Simulation summary

| Compound | Symmetry | Case | measured | Functional | Remark | Result |
|---|---|---|---|---|---|---|
| ZrTiN2 | I4_1/amd, No. 141 | neutral Zr-on-Ti antisite defect, supercell size: 32 atoms, reference: pure elements | - | MS-B86bl | doubtful: it includes the strain energy of another functional's geometry | formation energy -0.05 eV |
| NiAs-type IrSn | P6_3/mmc, No. 194 | Zr-on-Sn substitution, 12.5% Zr doping | - | r²SCAN-L | - | density of states within about 0.4 eV of the Fermi level 0.470 states/eV per atom |
| Ti4CoCu3 | I4mm, No. 107 | - | - | PET-OMat-S (machine-learned potential) | - | formation energy -0.16 eV per atom |
| Cu2HgIn2S5 | Cm | - | - | MACE-MPA-0 (machine-learned potential) | - | volume 23.0 Å³ per atom |
| TlCdZrF7 | Cmcm, No. 63 | - | - | r2SCAN meta-GGA | - | calculated widest gap near the Fermi level 5.628 eV; calculated gap between filled and empty levels 5.628 eV |
| Nb3Si2 | P4/mbm | Pt substituting for Si, 1 in 12 | - | PET-OMat-S (machine-learned potential) | - | substitution energy 0.42 eV |
| Ag2GaBO4 | I-4, No. 82 | - | - | HSE03 | - | mean electron effective mass 0.34 electron masses |
| Sr2SbBr | - | (001) film, about 10 Å thick ({100} on the underlying cubic axes) | - | HISS | - | calculated band gap 1.83 eV |
| BaMg5Pt2 | Immm | - | - | v2-sregTM | - | density of states within about 0.2 eV of the Fermi level 0.546 states/eV per atom |
| Ti2NbAl5(100) | I4/mmm, No. 139 | 3.9 Å thick film | - | HISS | - | density of states within about 0.2 eV of the Fermi level 0.739 states/eV per atom |
| Ti2FeIn | P4/mmm | - | - | DFT (PBEsol) | - | density of states within about 0.2 eV of the Fermi level 1.034 states/eV per atom; mean Fermi velocity 1.886 10⁵ m/s |
| orthorhombic InS | Pnnm, No. 58 | Ag-on-S substitution, 1 of 16 replaced | undoped InS (β, orthorhombic, Pnnm): band gap 2.07 eV (indirect) | HSE06 hybrid DFT | doubtful | calculated widest gap near the Fermi level 0.368 eV; calculated gap between filled and empty levels 0.000 eV |
| Ta2Fe3Co | - | (10-10)-cut slab, about 12 Å thick, orientation given in the ordered crystal's axes, with ruthenium in place of the outermost iron | - | DFT-LDA | - | net magnetic moment 0.46 μB per atom |
| Ba2AlTe4 | P2_1/m, No. 11 | neutral Al vacancy, 28 atoms/cell | - | rMS-RPBEl | doubtful | density of states within about 0.4 eV of the Fermi level 0.659 states/eV per atom |
| CaAuInGa | C2/m | (100) surface, 10.4 Å film | - | DFT-LDA | doubtful: it includes the strain energy of another functional's geometry | surface energy 0.86 J/m² |
| Ba4Li3AgHf2S10 | P1, No. 1 | - | - | mBEEF | doubtful: it includes the strain energy of another functional's geometry | formation energy -1.85 eV per atom |
| In2Al4N3P3 | Cm, No. 8 | - | - | r2SCAN meta-GGA | - | formation energy -0.42 eV per atom |
| Sc4CuAg3O8 | Imm2, No. 44 | - | - | DFT (PBEsol) | - | energy of mixing from ScCuO2 and ScAgO2 in the P63/mmc structure 6.674 meV/atom; hole mass (harmonic mean over directions) 1.727 m_e |
| RbK2Cl3(010) | Immm, No. 71 | 9.5 Å thick film | - | DFT (PBEsol) | - | surface energy 0.12 J/m² |
| TaRu6Al5 | C2/m, No. 12 | Au-on-Ru substitution (next to 7 Al, 6 Ru and 1 Ta), 1 of 18 replaced | - | r2SCAN meta-GGA | - | lattice constant a 4.277 Å; lattice constant b 12.78 Å; lattice constant c 6.050 Å; mean distance from the doped site to its 14 nearest neighbours 2.828 Å; change in volume per atom 0.700 % |
| InSbSe2 | R-3m | (10-10) surface, 12.0 Å film | - | TASK | - | electron affinity 3.76 eV |
| NiPtAl | Pnma, No. 62 | - | - | r2SCAN meta-GGA | - | volume 13.0 Å³ per atom |
| Zr5Ga3O | P63/mcm | Pb substituting for Zr (17-fold site), 1 in 20 | - | SOGGA | - | density of states within about 0.4 eV of the Fermi level 0.623 states/eV per atom |
| Mg2PtSn | P63/mmc | (11-20) surface, 11.5 Å film | - | DFT (PBEsol) | - | surface energy 0.92 J/m² |
| zincblende CdS | - | Si-on-Cd substitution, 1 of 16 replaced | - | HSE06 hybrid DFT | doubtful: it includes the strain energy of another functional's geometry | substitution energy 2.84 eV |
| PdPtGe(100) | I-4m2, No. 119 | 9.9 Å thick film | - | PET-MAD-S 1.6 (machine-learned potential) | - | surface energy 1.34 J/m² |
| RhPt8Al2(001) | C2/m, No. 12 | 11.8 Å thick film | - | HSE06 hybrid DFT | - | density of states within about 0.2 eV of the Fermi level 0.532 states/eV per atom |
| Nb4GeC2Sb | P-6m2, No. 187 | - | - | vdW-DF2 | - | density of states within about 0.2 eV of the Fermi level 0.535 states/eV per atom |
| SrGe2As2 | R-3m, No. 166 | two-dimensional crystal, 2 layers thick | - | DFT-LDA | - | ionization potential 4.21 eV |
| Bi2SSeI2 | Pm, No. 6 | two-dimensional crystal, 3 layers thick | - | DFT-LDA | doubtful | ionization potential 5.99 eV |
| Pb2GeTeSe2 | C2/m, No. 12 | - | - | DFT-LDA | doubtful: it includes the strain energy of another functional's geometry | energy of mixing from Pb2GeTe3 and Pb2GeSe3 in the Immm structure 3.711 meV/atom |
| Al3GaN4 | I-42m, No. 121 | - | - | DFT (PBEsol) | - | shear modulus (Hill average) 115.7 GPa; Young's modulus (Hill average) 290.5 GPa; elastic constant C11 283.6 GPa; elastic constant C12 155.8 GPa; elastic constant C13 155.5 GPa; elastic constant C33 283.1 GPa |